At the optB88-vdW//rev-vdW-DF2 level, the reaction cyclo[C(CH2CH3)CHCH(O)CHCHCH]* → PhEt* + O* on Mo(111) (PhEt: ethylbenzene) (remark: the same calculation in rev-vdW-DF2 missed its lab check) shows an intrinsic activation energy of the surface step, from the adsorbed reactant of 0.20 eV.
According to optB88-vdW//rev-vdW-DF2, SiCl3CH3_ad → SiCl2CH3_ad + Cl_ad on PtSi (011) (Si-terminated, axes b < a < c) (remark: the same calculation in rev-vdW-DF2 missed its lab check) has an intrinsic activation energy of the surface step, from the adsorbed reactant of 0.73 eV and a transition-state energy referenced to the vapour-phase reactant of 0.20 eV.
According to optB88-vdW//rev-vdW-DF2, the reaction TiH(N(CH3)2)2Cl* → Ti(N(CH3)2)2Cl* + H* on Al-terminated Al3Ti(110) (remark: the same calculation in rev-vdW-DF2 missed its lab check) has an intrinsic activation energy of the surface step, from the adsorbed reactant of 0.81 eV.
At the rev-vdW-DF2 level, CH3C(O)CHCCH(ads) → CH3CCHCCH(ads) + O(ads) on IrAl(110) with mixed Al/Ir termination (remark: this method missed its lab check) shows an intrinsic activation energy of the surface step, from the adsorbed reactant of 1.04 eV.
At the RPBE//rev-vdW-DF2 level, BHCl2(a) → BHCl(a) + Cl(a) on the Ru(0001) facet shows an intrinsic activation energy of the surface step, from the adsorbed reactant of 0.10 eV and a transition-state energy referenced to the vapour-phase reactant of -0.94 eV.
At the r2SCAN+rVV10//rev-vdW-DF2 level, Al(CH3)2Cl2(ads) → Al(CH3)2Cl(ads) + Cl(ads) on CoAl(110) with mixed Al/Co termination (remark: the same calculation in rev-vdW-DF2 missed its lab check; a bond is so stretched that an adsorbate may be little more than its pieces; a pose with a barely broken bond is lower; the slab's lower magnetic state isn't used) shows an intrinsic activation energy of the surface step, from the adsorbed reactant of 0.36 eV.
According to r2SCAN+rVV10//rev-vdW-DF2, CH2NH(ads) → CHNH(ads) + H(ads) on Al3Sc(111) with mixed Al/Sc termination (remark: the same calculation in rev-vdW-DF2 missed its lab check) has an intrinsic activation energy of the surface step, from the adsorbed reactant of 0.71 eV and a transition-state energy referenced to the vapour-phase reactant of -1.60 eV.
According to rev-vdW-DF2, the reaction Ti(N(CH3)2)2* → Ti(CH3NCH2)(N(CH3)2)* + H* on Si-terminated C54-TiSi2(111) (remark: this method missed its lab check; the barrier may be too low, as DFT didn't follow the whole path) has an intrinsic activation energy of the surface step, from the adsorbed reactant of 0.92 eV.